Simulation summary

Q: What does r2SCAN+rVV10 give for the removal of one surface atom as NF3(g) on ZrN(100), starting from the clean surface, with 9.5 N per nm² each exchanged for 3 F (lateral cell area of 0.84 nm²) (remark: not checked against measurements; a rebuilt layer, which a real surface needn't reach; an upper bound; its electronic state is in doubt)?
A: The removal energy (at the easiest site found, with any ligands taken from the surface) is 18.13 eV.

Q: What does RPBE//r2SCAN+rVV10 give for the removal of one surface atom as HfF4(g) on fluorinated monoclinic HfO2(-111) (restructured, F-bearing) after a surface uptake of 6.1 HF nm⁻² (lateral cell area of 1.31 nm²) (remark: not checked against measurements; a rebuilt layer, which a real surface needn't reach; an upper bound)?
A: The removal energy (at the easiest site found, with any ligands taken from the surface) is 0.94 eV.

Q: What does RPBE//r2SCAN+rVV10 give for the removal of one surface atom as SiF2(g) on silicon (111) surface, initially bare with a (2×2) adatom and rest-atom structure, with 2.6 × 10¹⁴ F atoms/cm² adsorbed (lateral cell area of 1.53 nm²) (remark: not checked against measurements; a rebuilt layer, which a real surface needn't reach; an upper bound)?
A: The removal energy (at the easiest site found, with any ligands taken from the surface) is 3.31 eV.

Task: estimate the r2SCAN+rVV10 result for the removal of one surface atom as TiCl4(g) on initially bare anatase TiO2(001), after adsorbing 10.9 HCl per nm² (1.28 nm² cell) (remark: not checked against measurements; a rebuilt layer, which a real surface needn't reach; an upper bound; the starting surface has a lower form).
Answer: removal energy (at the easiest site found, with any ligands taken from the surface) 0.88 eV